Calculations on neutral V_Ti in a sheet of ZrTi3Te8 (supercell size: 36 atoms) with r²SCAN+rVV10 (remark: doubtful) yield a workfunction of 5.4 eV.

With r2SCAN, we obtain for neutral V_Ba (8-fold site) in tetragonal Ba5Au2Ga (space group I4/mcm) (supercell size: 32 atoms) an average DOS within approximately ±0.4 eV of the Fermi level of 0.957 states/eV per atom.

With HSE06, we obtain for MnIrCoAl (space group F-43m) (remark: doubtful: it includes the strain energy of another functional's geometry) an E_form of -0.6 eV atom⁻¹.

Calculations on monoclinic La3NTe3 (space group C2/m) with BEEF-vdW (remark: doubtful: it includes the strain energy of another functional's geometry) yield an E_form of -1.6 eV atom⁻¹.

With HSE06, we obtain for the tetragonal Cs2NbSeCl5 (100) surface (space group I4mm) (thickness t = 10.9 Å) a VBM depth below vacuum of 6.9 eV.

With PBEsol, we obtain for Zr2FeSi2 (space group C2/m) an average DOS within approximately ±0.4 eV of the Fermi level of 0.629 states/eV per atom.

Calculations on an ultrathin sheet of triclinic PdSe6I2 (space group P-1) (2-layer stack) with r²SCAN+D3(BJ)-ATM yield a VBM depth below vacuum of 5.7 eV.

With PBEsol, we obtain for Mo_V in cubic VW (space group Pm-3m) (1 of 16 replaced) an average DOS within approximately ±0.4 eV of the Fermi level of 0.819 states/eV per atom.